Calculated properties

We ran hybrid DFT (HSE06) on CuTcO4 in C2/m and found that its calculated bandgap is 1.49 eV.